DFT results

| crystal | case | theory | energy relative to the unstrained cell [meV/atom] | uniaxial stress, positive in tension [GPa] |
|---|---|---|---|---|
| CuAu-ordered AlGaN$_2$ | uniaxial strain ∥ [001]: -3% | r2SCAN | 5.221 | -5.018 |